Calculated properties

| Formula | Symmetry | Case | Method | Remark | Result |
|---|---|---|---|---|---|
| Bi2GeO5 | Cmc21 | - | r²SCAN | - | distance from oxygen to the furthest atom in its first coordination sphere 2.778 angstrom |
| NbCo2Cu | Fm-3m | on the lattice of NbCo2Al | LAK | - | electronic density of states near the Fermi level (within about 0.2 eV) 0.918 states/eV per atom; mean Fermi speed 3.051 10⁵ m/s; spin polarization around the Fermi energy -20.85 %; largest atomic spin magnetic moment 1.818 μB |
| ScPdIn5 | P4/mmm | - | GGA-PBEsol | without LO-TO splitting | maximum zone-center phonon frequency (no LO-TO splitting) 189 cm⁻¹ |
| Sc3In3Al2N8 | P2/m | - | PET-OMat-S (machine-learned potential) | - | G_VRH 106.3 GPa; Hill Young's modulus E_H 268.1 GPa; highest Γ-point phonon frequency of the simulation cell 633.8 cm⁻¹; Voigt-Reuss-Hill Poisson ratio ν_VRH 0.261; polycrystalline longitudinal sound velocity 7.465 km s⁻¹; polycrystalline transverse sound velocity 4.245 km s⁻¹ |
| MgYPdRh | F-43m | lattice fixed to that of MgYPdAg | r²SCAN | - | electronic density of states near the Fermi level (within about 0.2 eV) 0.470 states/eV per atom; mean Fermi speed 4.883 10⁵ m/s; unscreened plasma energy averaged over polarisation directions 4.438 eV; ⟨ρλ⟩ (orientational average) 13.70 10⁻¹⁶ Ω m² |
| Al2Ga4PAs5 | Pmm2 | - | PET-MAD-S 1.6 (machine-learned potential) | - | G_VRH 41.43 GPa; Hill Young's modulus E_H 103.4 GPa; highest Γ-point phonon frequency of the simulation cell 399.4 cm⁻¹; Voigt-Reuss-Hill Poisson ratio ν_VRH 0.247; hardness (Vickers, empirical estimate) 6.256 GPa; polycrystalline longitudinal sound velocity 5.204 km s⁻¹ |
| CaAuNiGe2 | I-4m2 | - | HSE | - | average volume per atom 19 Å^3/atom |
| Hg2C2P3N | P21 | - | DFT-LDA | doubtful: it includes the strain energy of another functional's geometry | E_form 0.5 eV per atom |